Simulation summary

W2C (ditungsten carbide) in P-31m, No. 162, antimony diffusion via vacancies, on W's site, paired with a vacancy of W; PBEsol on r2SCAN geometries (remark: the same calculation in r2SCAN missed its lab check); activation energy of diffusion at a fixed vacancy concentration: 2.02 eV
Al3Hf in I4/mmm, No. 139, suspended (101)-oriented film, 2.96 nm in thickness,, D022 structure, 33 atomic layers, both faces Al-terminated and cut 0.90 Å above the next Al layer; RPBE on rescaled r2SCAN geometries (remark: not checked against measurements; partly reconstructed from the ideal cut); excess energy over the bulk crystal (0 K, surplus atoms referred to Al metal): 0.096 eV/atom; excess energy per nominal surface area (0 K, surplus atoms referred to Al metal): 1.31 J/m²